First-principles data

compound, symmetry, theory, result
monoclinic ScIn4Cl7, C2/m, r²SCAN+rVV10, mean atomic volume 28.5 Å³ per atom
orthorhombic ScVFe, Imma, r²SCAN, magnetization M 0.03 Bohr magnetons per atom
tetragonal Rb5AuBr4, I4/mmm, r²SCAN+rVV10, ΔHf -1.61 eV/atom
CoPSe, Pca21, r²SCAN + spin-orbit coupling, valence-band spin splitting Δv 43 meV; energy separation of the spin-split conduction bands 10 meV
orthorhombic Mg4PdSn2, Cmmm, r²SCAN, interband contribution to ε2 at 3 eV 14; interband contribution to ε2 at 5 eV 4.1
monoclinic KHoP4O12, C2/c, r²SCAN, second-order elastic constant C46 8.3 GPa
triclinic GaTeSe2, P1, r²SCAN+rVV10, second-order elastic constant C11 33.4 GPa; second-order elastic constant C12 12.6 GPa; second-order elastic constant C13 8.3 GPa; second-order elastic constant C22 39.6 GPa; second-order elastic constant C23 6.8 GPa; second-order elastic constant C33 38.5 GPa
tetragonal ScPd9Ga2, P4/mmm, r²SCAN, interband contribution to ε2 at 3 eV 13; interband contribution to ε2 at 5 eV 6.2
monoclinic Tl2Ac2PaS6, C2/m, r²SCAN+rVV10, formation energy relative to the convex hull 120 meV atom⁻¹; cohesive energy Ec 5.16 eV/atom; D_calc 6.09 g/cm³; SOC-corrected formation energy -1.703 eV/atom
rhombohedral CaYAsSe, R3m, r²SCAN+rVV10, Pugh's ratio B/G 1.42; longitudinal wave speed cL 5.18 km s⁻¹; shear wave velocity 3.12 km s⁻¹; average acoustic velocity 3.45 km s⁻¹; Debye temperature 350 K; minimum lattice thermal conductivity 0.74 W m-1 K-1
triclinic C11H18N2Sn, P-1, r²SCAN+rVV10, minimum H–C interatomic distance 1.08 Å; minimum N–C interatomic distance 1.36 Å; C–C nearest-neighbor distance 1.39 Å; minimum N–Sn interatomic distance 2.06 Å
monoclinic C14H12Br2N2Pb, C2/c, r²SCAN+rVV10, energy spacing of the two uppermost valence bands 0.08 eV